DFT results

* CrBr$_3$, ultrathin sheet: DFT-PBEsol largest spin moment on one atom 2.742 μB